Calculated properties

(10-11) trigonal BaBi₂O₆ surface (space group No. 162), 11.1 Å film
functional: HSE06
surface energy: 0.65 J/m²

rhombohedral AsTe₂Tl (space group No. 160), neutral vacant Te site (site 2 of 2), 28-atom cell, from the pure elements
functional: PBEsol
formation energy: 1.78 eV

monoclinic ORb₂S₂Zn₂ (space group No. 12), neutral O self-interstitial, 28-atom cell, from the pure elements
functional: SevenNet-0+D3(BJ) (machine-learned potential)
formation energy: -0.59 eV

monoclinic Ge₆SSeTe₄ (space group No. 6), Cu-for-Ge substitution (next to 1 S and 5 Te), 1 in 24
functional: PBEsol
substitution energy: 0.40 eV

tetragonal Ca₂Cu₄PSi₃ (space group No. 99)
functional: HSE06
density of states within about 0.4 eV of the Fermi level: 0.202 states/eV per atom

monoclinic Se₅Te₃VW₃ (space group No. 6)
functional: LDA
density of states within about 0.4 eV of the Fermi level: 0.407 states/eV per atom

triclinic Mo₂Ta₃W₂ (space group No. 2)
functional: vdW-DF3-opt1
remark: doubtful: it includes the strain energy of another functional's geometry
formation energy: -0.09 eV per atom

orthorhombic CN₂Si (space group No. 31)
functional: HSE06
energy of mixing from CN and SiN in the Pnnm structure: 265.4 meV/atom

monoclinic In₃Mg₂Y (space group No. 12), Sn-for-In substitution (next to 4 In, 4 Mg and 4 Y), 1 in 18
functional: mBEEF
density of states within about 0.4 eV of the Fermi level: 0.387 states/eV per atom

(100) tetragonal AlPd₂SrZn surface (space group No. 119), 6.3 Å film
functional: r2SCAN
mean distance to the nearest neighbour: 2.639 Å
distance between the film's outermost nuclei: 4.312 Å
shortest distance between two atoms: 2.451 Å

(11-20) hexagonal Hg₂La surface (space group No. 191), 5.0 Å film
functional: PBEsol
calculated band gap: 0.00 eV

(010) monoclinic MoNiRu surface (space group No. 11), 10.6 Å film
functional: r2SCAN+rVV10
density of states within about 0.2 eV of the Fermi level: 1.008 states/eV per atom

WMoS2Se2 (space group Pmn21), Ta substituting for W, 1 in 4
functional: optB88-vdW
remark: doubtful: it includes the strain energy of another functional's geometry
substitution energy: -0.86 eV

Ag2CrGaF8 (space group Cmmm), (010) surface, 7.6 Å film
functional: PBEsol
ionization energy: 6.16 eV

orthorhombic CrMo (space group No. 65)
functional: PBEsol+SOC
calculated band gap: 0.00 eV

(11-20) rhombohedral BiISr₂ surface (space group No. 166), 9.7 Å film
functional: HSE06
ionization energy: 3.93 eV

hexagonal Fe₃Ge₂Mn₃ (space group No. 187)
functional: PBEsol
density of states within about 0.4 eV of the Fermi level: 0.990 states/eV per atom
spin polarisation near the Fermi level: 5.34 %
largest spin moment on one atom: 1.657 μB

tetragonal Co₈Mo (space group No. 139)
functional: PET-OMat-S (machine-learned potential)
remark: without LO-TO splitting
highest zone-center phonon: 259 cm⁻¹

weberite-type Ag₂F₇InMg, Cd-for-In substitution, 1 in 4
functional: r2SCAN+D3(BJ)-ATM
substitution energy: 2.55 eV

monoclinic Co₃NiP₄ (space group No. 6), neutral vacant Ni site, 32-atom cell, from the pure elements
functional: SevenNet-0 (machine-learned potential)
formation energy: 0.87 eV

monoclinic CuGeP₃Si (space group No. 8)
functional: r2SCAN
formation energy: -0.20 eV per atom

triclinic As₃B₄GaPSb (space group No. 1)
functional: r2SCAN
calculated band gap: 1.11 eV

Cd5S3SeTe (space group Imm2), (100) surface, 6.4 Å film
functional: r2SCAN
surface energy: 0.41 J/m²

Au4Si (space group I-42m), (110) surface, 8.0 Å film
functional: PBEsol
work function: 4.59 eV

(110) orthorhombic Mg₂S₂SeZn surface (space group No. 36), 6.0 Å film
functional: r2SCAN+D3(BJ)-ATM+SOC
calculated smallest direct gap: 3.523 eV

tetragonal Ca₂P₃Pd₂Pt₂ (space group No. 119)
functional: PET-MAD-S 1.6 (machine-learned potential)
formation energy: -1.06 eV per atom

Mg3Se2Te (space group Cc), (010) surface, 6.5 Å film
functional: HSE06
calculated smallest direct gap: 3.354 eV

(010) orthorhombic CoRu₂Sc₃ surface (space group No. 65), 13.3 Å film
functional: SevenNet-0 (machine-learned potential)
surface energy: 1.63 J/m²

TaRhCu4 (space group F-43m), neutral Rh vacancy, 24-atom cell
functional: r2SCAN
mean outward shift of the defect site's first shell of neighbours: 0.002 Å
largest shift of a host atom: 0.077 Å

Cr4ZnC2P (space group P-6m2)
functional: r2SCAN
density of states within about 0.2 eV of the Fermi level: 0.686 states/eV per atom

trigonal CsTeTl (space group No. 156)
functional: HSE06
calculated smallest direct gap: 2.280 eV
hole mass (harmonic mean over directions): 1.036 m_e

triclinic S₉SeSn₄Ti (space group No. 1), neutral vacant S site (site 6 of 9), 30-atom cell, from the pure elements
functional: r2SCAN+D3(BJ)
formation energy: 2.15 eV